Simulation summary

hydroxylated wurtzite ZnO(0001) surface with 5.6 OH per nm² in bridge sites, surface O atom (bonded to H and Zn, and to Cl of the adsorbate; donating an H bond to O; 0.5 Å above the adsorbate-free surface's top heavy atom) beside intact adsorbed ClF3, at a coverage of 0.92/nm² by r2SCAN ΔSCF on r2SCAN+rVV10 geometries (remark: its lab check passed, but had no case like this; the slab has an unscreened polarization field; partly dissociated, with a bond stretched by over 18%; the slab's own field lowers the top's lines by roughly 0.2 eV against the substrate's; at best metastable, as a reacted form is lower; a bond of the surface opens) => E_B(O 1s) (adsorbate-free surface E_vac = 0, calibrated to one experimental line) 535.34 eV, oxygen 1s core-electron binding energy shift (ΔCEBE) from the same level in the substrate 2.06 eV, initial-state contribution to the O 1s core-level shift relative to the substrate peak 1.60 eV
baddeleyite-type HfO2, Y dopant on a Hf site complexed with a Sn dopant on a Hf site, charge +1, spin 1, about C1 symmetry, nucleus: O with 3 Hf at 2.15 to 2.20 Å and 1 O at 2.25 Å, 4.55 Å from the atom with the most spin by HSE06 => oxygen-17 hyperfine interaction tensor eigenvalue closest to zero 20.2 MHz, ¹⁷O A-tensor eigenvalue of intermediate magnitude 20.6 MHz, oxygen-17 hyperfine interaction tensor eigenvalue farthest from zero -125 MHz, core-polarization contribution to the ¹⁷O isotropic hyperfine coupling constant 41.5 MHz
a-In–Ga–Zn–O with cation ratio In:Ga:Zn = 1:3:6, O atom (bonded to 1 Ga and 3 Zn; 3.37 Å from the defect) at interstitial H (charge -1; as a hydroxyl; nearest metals Zn at 2.4 Å, Ga at 2.4 Å, Zn at 2.5 Å, Zn at 2.6 Å and Ga at 2.6 Å) by LAK on r2SCAN geometries (remark: such values missed their lab check; a learned potential made the glass; metals trap two of the electrons, and in HSE06 such forms are almost never as stable as charge +1; includes a lasting rearrangement of the glass) => ¹⁷O NMR quadrupolar coupling parameter C_Q 2.64 MHz
Hf(NH3)F4* dissociation into HfF4* and NH3* on the Hf/N-terminated HfN(100) surface by optB88-vdW//rev-vdW-DF2 (remark: this method puts whole depositions too far uphill) => reaction energy relative to isolated adsorbed species, without coadsorbate interactions 0.09 eV
amorphous In-Ga-Zn oxide (In:Ga:Zn = 3:2:1), Ga atom (bonded to 5 O at 1.85 to 2.15 Å), defect-free, quenched sample 6 by r²SCAN (remark: such values missed their lab check; a learned potential made the glass) => ⁷¹Ga NMR quadrupolar coupling parameter C_Q -5.7 MHz, quadrupole asymmetry parameter η 0.74
solid Re(C8H7)(CO)3 (C8H7 has SMILES C1=Cc2ccc[c-]2C1), molecular solid crystallizing in P-1, primitive cell containing 2 formula units by rev-vdW-DF2 (remark: this method missed its lab check on differences between like compounds) => vibrational zero-point energy of the vapour relative to the solid -3.3 kJ/mol
bixbyite Y2O3, H interstitial complexed with a Ge dopant on an Y site, charge state +2, C1 symmetry by PBEsol at r2SCAN's lattice => d(H–O) at the defect 1.010 Å, H···O distance from the defect H atom to the nearest acceptor it points toward 1.713 Å
W in Im-3m, ordered alloy with Si substituting for 1 of 16 W atoms, uncharged W15Si ordered cell, symmetry Pm-3m by RPBE => average lattice parameter a referred to the host unit cell 3.181 Å
2H-MoTe2 (P63/mmc) with Ti on 4.17% of the Mo sites (5.4×10²⁰ cm⁻³), bulk layered crystal, periodic array of neutral dopants, at the undoped r2SCAN+rVV10 lattice, site symmetry mm2 by r2SCAN+rVV10 (remark: not checked against measurements; another form is close in energy, and other methods may prefer it) => average bond length around Ti 2.746 Å, shortest Ti nearest-neighbor distance 2.737 Å, maximum nearest-neighbor (NN) distance d_max of Ti 2.765 Å, magnitude of the Ti off-centring from the lattice site 0.04 Å, M_tot per dopant 1.98 μ_B, average nearest-neighbor distance of the replaced atom in the undoped crystal 2.722 Å
dissociation of adsorbed H2O2 into 2 adsorbed OH on Ir(111) with 7.8 preadsorbed CO per nm², supercell area of 1.03 nm² by RPBE//rev-vdW-DF2 (remark: the layer rearranges into a higher form than its reference, and a lower one may exist) => reverse reaction barrier with respect to separately adsorbed products 2.06 eV
a Si dangling bond (backed by three N) with As in place of the Si near the interface of Si3N4 on the polar faces of Al0.25Ga0.75N, 1.0 Å into the amorphous Si3N4 from interface 2, the N face, (000-1), of Al0.25Ga0.75N against Si3N4 by HSE06 (remark: one site in one model; the glass itself may hold the carrier; includes a wider rearrangement of the stack; this method missed its lab check) => (+1/0) charge transition level above the VBM of Al0.25Ga0.75N 0.56 eV
In2O3 in the amorphous phase, In atom (bonded to 5 O and 1 H; to 5 O without the defect; 2.02 Å from the defect) at interstitial H (charge -1; as H on metal; nearest metals In at 1.8 Å, In at 2.0 Å, In at 2.9 Å, In at 3.1 Å and In at 3.1 Å) by HSE06 on r2SCAN geometries (remark: such values missed their lab check, which had only other elements; a learned potential made the glass; usually not the lowest form at this charge; includes a lasting rearrangement of the glass) => ¹¹⁵In C_Q 233 MHz
clean (10-10) surface of GaN, surface N atom (bonded to 3 Ga, and to Ta of the adsorbate; 0.1 Å above the adsorbate-free surface's top heavy atom; one of 2 alike) beside intact adsorbed TaCl5, at a coverage of 1.01/nm² by PBEsol ΔSCF on r2SCAN+rVV10 geometries (remark: its lab check passed, but had no case like this; partly dissociated, with a bond stretched by over 18%) => E_B(N 1s) (adsorbate-free surface E_vac = 0, calibrated to one experimental line) 402.29 eV, nitrogen 1s core-electron binding energy shift (ΔCEBE) from the same level in the substrate 0.21 eV
anatase TiO2 in I41/amd, Mn on Ti's site, net spin 4 μB at charge -1 and 5 μB at charge -2 by DD-r2SCAN (remark: a lower electronic state was found; the host also self-traps holes; such values missed their lab check) => classical (Franck-Condon) emission energy for radiative hole capture at charge -2 1.81 eV
an O vacancy with added H near the interface of amorphous SiO2 on amorphous InGaZnO4, 3.1 Å into the amorphous InGaZnO4 from interface 2 by HSE06 (remark: one site in one model) => total spin magnetisation in charge state +1 0.00 μ_B, minimum bond length at the H atom (H–Zn bond), charge state +1 1.789 Å, IAO charge of the H atom, charge state +1 -0.30 e
aqueous HF2⁻ attack on the Si-H bond of SiH2(SiH3)-H, a cluster model of silicon, in the presence of NH4⁺, associative mechanism, 3 additional explicit waters, preformed etchant complex at 1 mol/L by r2SCAN-D4/SMD//B3LYP-D4 (remark: this method missed its lab check) => Gibbs free energy of the reactant complex relative to the separated reactants at 25 °C 32.4 kJ/mol, ΔG‡(TS1) vs. separated reactants (Si–F formation + H transfer, 25 °C) 69.7 kJ/mol, free energy of the adduct intermediate relative to the isolated reactants at 25 °C 65.8 kJ/mol, Gibbs energy change from the separated reactants to transition state 2 (Si–H bond scission accompanied by hydrogen transfer) at 25 °C 65.8 kJ/mol, relative Gibbs energy of the post-reaction complex (25 °C, separated reactants as zero) -46.7 kJ/mol